Calculated properties

## YTaN2O(010) (Pmc2_1), 18.4 Å film
hybrid DFT (HSE06) results
ionization potential: 5.72 eV

## Ag2HgGeSe2Te2 (C2), Cd_Hg defect, 1 in 4
GW (G0W0 from HSE06) results
calculated largest energy gap near the Fermi level: 0.497 eV
calculated occupied-unoccupied gap: 0.497 eV

## LaPtPdIn (P-6m2)
DFT (PBEsol) results
electronic DOS in a window of about ±0.2 eV centered on the Fermi energy: 0.475 states/eV per atom
G_VRH: 36.39 GPa
E_VRH: 97.88 GPa
elastic stiffness c11: 168.2 GPa
elastic stiffness c12: 100.0 GPa
elastic stiffness c13: 71.76 GPa

## Mg4Au2Sn (R-3m), neutral V_Mg defect (11-fold site), 28-atom cell
AM05 results
electronic DOS in a window of about ±0.4 eV centered on the Fermi energy: 0.357 states/eV per atom

## Sr6GeN2(010) (C2/m), 7.9 Å film
DFT (r2SCAN) results
remark: doubtful: the k-points may have missed a band edge, or a crossing of bands
CBM depth below vacuum: 2.46 eV

## Au2SnBi (Pmmn)
HISS results
calculated bandgap energy: 0.00 eV

## Y6Sc6ON11 (C2), middle pair
DFT (r2SCAN) results
remark: doubtful: the reference from which the result counts may be unsound
defect–defect interaction energy (negative if attractive): 0.315 eV

## CoSn (Pm-3m)
DFT (LDA) results
electronic DOS in a window of about ±0.4 eV centered on the Fermi energy: 0.861 states/eV per atom
spin polarisation in the vicinity of the Fermi level: -27.68 %
maximum site-projected spin moment: 0.467 μ_B

## ZnP2O4H4 (Pmma), neutral V_H defect (site 1 of 2), 44-atom cell
optB88-vdW results
net μ_spin per cell: 1 μ_B
maximum site-projected spin moment: 0.518 μ_B

## Mg2NiBr6 (C2/m)
r²SCAN+D3(BJ) results
remark: doubtful
electron effective mass m*: 1.89 m_0

## LiAuP2 (C2/m), (010) surface, 4.8 Å film
hybrid DFT (HSE06) results
CBM depth below vacuum: 3.06 eV

## ordered Ba0.5Sr0.5LaF5 (I4/mmm)
B3LYP results
calculated bandgap energy: 8.16 eV